Calculated properties

cubic Te$_{5}$S$_{3}$ (Pm-3m) was studied in PBE, where its volume equals 26.8 Å³ per atom. A 2D sheet of monoclinic BiVSe$_{4}$ (P2/m) (1 layer) was studied in PBE+D3(BJ), where its height between the outermost atoms equals 3.234 Å, its lattice constant a equals 3.544 Å and its lattice constant b equals 6.898 Å. Within r²SCAN, In substituting for Si in beta-Si3N4 (P63/m) (8.33% In) (remark: doubtful: the moment doesn't fit the electron count, so bands are partly filled on this k-mesh) is found to have a net spin moment of the cell of 0.823 μB and a largest spin moment on one atom of 0.180 μB. Within LDA, selenium replacing chlorine in rock-salt KCl (1 in 16) is found to have a calculated widest gap near the Fermi level of 3.664 eV and a calculated gap between filled and empty levels of 0.000 eV. When undoped KCl (Fm-3m) is measured, the band gap is 8.7 eV (single crystal, direct). The (110) surface of 3C-SiC (F-43m) (4.6 Å film, hydrogen-capped) was studied in HSE06@PBE, where its electron affinity equals 2.17 eV. Within r²SCANh, germanium replacing aluminum (4-fold site) in θ-Al$_{2}$O$_{3}$ (C2/m) (8.33% Ge) is found to have a calculated widest gap near the Fermi level of 2.802 eV, a calculated gap between filled and empty levels of 1.310 eV, a net spin moment of the cell of 1 μB and a largest spin moment on one atom of 0.180 μB. Experiment gives undoped Al2O3 (θ, C2/m) a band gap of 7.4 eV. Within PBEsol, the (0001) surface of Ag3AuS2 (R32) (11.0 Å film) (remark: doubtful: it includes the strain energy of another functional's geometry) is found to have a surface energy of 0.78 J/m². The (100) surface of K2S3 (Cmc21) (10.7 Å film) was studied in PBEsol, where its calculated band gap equals 1.42 eV.